At the BEEF-vdW level, AgSnGe2Te4 [P2/m] shows a N(E) within ~0.4 eV of E_F of 0.408 states/eV per atom. According to BEEF-vdW, a neutral vacant titanium site (next to 8 Ti) in cubic InTi3 [No. 225] (32-atom simulation cell) has a N(E) within ~0.4 eV of E_F of 1.337 states/eV per atom, a spin polarization near the Fermi level of -12.95 %, a total spin magnetic moment of the cell of 12.19 Bohr magnetons and a highest spin magnetic moment among all atomic sites of 1.202 Bohr magnetons. At the HSE06 level, trigonal Ga2RhSr6 [No. 157] shows a N(E) within ~0.4 eV of E_F of 0.541 states/eV per atom. According to HSEsol, orthorhombic Al4Mo11Nb [No. 38] has a N(E) within ~0.4 eV of E_F of 0.307 states/eV per atom. According to r2SCAN, orthorhombic GaIn5Zn2Sr2 [No. 38] has a N(E) within ~0.4 eV of E_F of 0.281 states/eV per atom and a mixing energy relative to SrZnIn3 and SrZnGa3 in the I4mm structure of -0.581 meV per atom. At the r2SCAN level, lutetium substituting for yttrium (3-fold site) in hexagonal InY3N2 [No. 194] (1 out of 18) shows a N(E) within ~0.4 eV of E_F of 0.332 states/eV per atom. According to r2SCAN, rhombohedral TiTa3Mg4N8 [No. 166] has a N(E) within ~0.4 eV of E_F of 0.271 states/eV per atom. At the HSE06 level, germanium substituting for gallium (10-fold site) in orthorhombic Ga3Sr2 [No. 43] (1 out of 18) shows a N(E) within ~0.4 eV of E_F of 0.387 states/eV per atom. At the LDA level, Pt substituting for Rh in IrRhZnAl [F-43m] (1 in 8) shows a N(E) within ~0.4 eV of E_F of 0.275 states/eV per atom. According to PBEsol, niobium substituting for magnesium in AlB2-type MgB2 (dopant: Nb, 25%) has a N(E) within ~0.4 eV of E_F of 0.287 states/eV per atom. At the PBEsol level, Sb substituting for Sn (site 1 of 4) in Sn2Si3 [Cm] (1 in 12) shows a N(E) within ~0.4 eV of E_F of 0.200 states/eV per atom. According to PBEsol, vanadium substituting for titanium in tetragonal InTiY2N [No. 123] (dopant: V, 16.7%) has a N(E) within ~0.4 eV of E_F of 0.657 states/eV per atom, a spin polarization near the Fermi level of 8.14 %, a total spin magnetic moment of the cell of 7.146 Bohr magnetons and a highest spin magnetic moment among all atomic sites of 1.289 Bohr magnetons. According to HISS, silicon substituting for gallium in tetragonal Ga2Ti6N [No. 123] (1 out of 8) has a N(E) within ~0.4 eV of E_F of 0.522 states/eV per atom. According to PBEsol, Y2FeAl6 [Fm-3m] (remark: doubtful) has a N(E) within ~0.4 eV of E_F of 0.551 states/eV per atom, a spin polarization near the Fermi level of -10.92 %, a highest spin magnetic moment among all atomic sites of 0.369 Bohr magnetons and an orbital contribution to the magnetic moment of the most magnetic element of 0.018 Bohr magnetons. According to r2SCAN+SOC, a neutral Si vacancy (14-fold site) in Ti3TaGe2Si6 [C222] (24-atom cell) has a N(E) within ~0.4 eV of E_F of 0.416 states/eV per atom. According to HSE06, a neutral Al vacancy (site 2 of 3) in Ti2Cu3Al3 [Pmmm] (32-atom cell) has a N(E) within ~0.4 eV of E_F of 0.536 states/eV per atom.